{"formula": "monoclinic Ag4Pt4ScY3", "sg": "#8", "case": "under uniaxial strain of +3.6% in the [100] direction", "xc": "PBEsol", "calculated band gap Eg [eV]": 0.00}
{"formula": "hexagonal Au3Fe2Ge", "sg": "#194", "case": "keeping the Fe2Cu3Ge lattice", "xc": "PBEsol+DMFT", "highest long-lived on-site d-electron moment in the paramagnetic (PM) phase [μ_B]": 2.122, "maximum instantaneous local moment of a d shell [μ_B]": 2.456}
{"formula": "cubic gallium", "sg": "#205", "xc": "PBEsol", "density ρ [g/cm3]": 6.397, "mean NN distance [Å]": 2.796, "lattice constant a [Å]": 5.251, "average Ga-site bond length (7 nearest neighbors) [Å]": 2.808, "expt.": "Ga (face-centred orthorhombic, Cmce): density 5.91 g/cm³ (293 K)"}
{"formula": "vacancy-ordered double perovskite Rb2SnCl6", "sg": "Fm-3m", "xc": "r2SCAN", "density ρ [g/cm3]": 3.186, "mean NN distance [Å]": 2.702, "lattice constant a [Å]": 10.16, "average Rb-site bond length (12 nearest neighbors) [Å]": 3.592, "expt.": "a = 10.12 Å (K2PtCl6 type (J11))"}
{"formula": "tetragonal CuNi3Fe2", "sg": "#123", "xc": "PBEsol", "V/N [Å³/atom]": 10.8}
{"formula": "trigonal Ga2Al4AsBi5", "sg": "#156", "case": "biaxial ε∥ = +1%, (11-20) plane", "xc": "MACE-MPA-0 (machine-learned potential)", "elastic strain energy [meV atom⁻¹]": 1.434, "half-trace of the in-plane stress tensor (compression negative) [GPa]": 0.727}
{"formula": "triclinic Zn2Ba2Se3S", "sg": "#1", "xc": "vdW-DF-cx", "calculated band gap Eg [eV]": 1.87}
{"formula": "BeCd2Se2Te", "sg": "P3m1", "xc": "MACE-MPA-0 (machine-learned potential)", "remark": "without LO-TO splitting", "top zone-centre optical mode [cm^-1]": 496}